First-principles data

formula  space group  theory  electronic permittivity  ionic permittivity  refractive index  birefringence  reflectance below the gap  electronic polarisability [Å³ per formula unit]
ZrSiTe₄  Cmc2₁  r2SCAN and r2SCAN+rVV10  12.9  2.72  3.59  0.672  0.319  33.5